First-principles data

Formula	Symmetry	Method	Result
CuBi	Pmma	r²SCAN+rVV10	imaginary part of the interband dielectric function at 0.5 eV 33; imaginary part of the interband dielectric function at 0.75 eV 29; imaginary part of the interband dielectric function at 1 eV 33; imaginary part of the interband dielectric function at 1.25 eV 32; imaginary part of the interband dielectric function at 1.5 eV 29; imaginary part of the interband dielectric function at 2 eV 18
Ca-Pd-Zn compound CaPd<sub>2</sub>Zn<sub>3</sub>	P6/mmm, No. 191	r2SCAN meta-GGA	imaginary part of the interband dielectric function at 0.5 eV 75; imaginary part of the interband dielectric function at 0.75 eV 35; imaginary part of the interband dielectric function at 1 eV 22; imaginary part of the interband dielectric function at 1.25 eV 21; imaginary part of the interband dielectric function at 1.5 eV 19; imaginary part of the interband dielectric function at 2 eV 8.3
Li-Cu-Al compound Li<sub>2</sub>CuAl<sub>2</sub>	R-3m, No. 166	r2SCAN meta-GGA	imaginary part of the interband dielectric function at 3 eV 22; imaginary part of the interband dielectric function at 5 eV 4.0
La-Ir-Pd-Ga compound LaIrPdGa<sub>2</sub>	P4/nmm, No. 129	r2SCAN meta-GGA	imaginary part of the interband dielectric function at 3 eV 12; imaginary part of the interband dielectric function at 5 eV 6.7
Sc-Ru-Au compound Sc<sub>8</sub>Ru<sub>2</sub>Au	Imm2, No. 44	r2SCAN meta-GGA	imaginary part of the interband dielectric function at 3 eV 16; imaginary part of the interband dielectric function at 5 eV 6.4
Ca-Ir-Zn-Al compound Ca<sub>2</sub>Ir<sub>2</sub>Zn<sub>3</sub>Al	Cm, No. 8	r2SCAN meta-GGA	imaginary part of the interband dielectric function at 3 eV 8.5; imaginary part of the interband dielectric function at 5 eV 3.9
RhPt2Cu	I4/mmm	r2SCAN meta-GGA	imaginary part of the interband dielectric function at 3 eV 14; imaginary part of the interband dielectric function at 5 eV 5.2
Sc<sub>3</sub>SeS<sub>2</sub>	Immm, No. 71	r2SCAN meta-GGA	imaginary part of the interband dielectric function at 3 eV 0.72; imaginary part of the interband dielectric function at 5 eV 5.7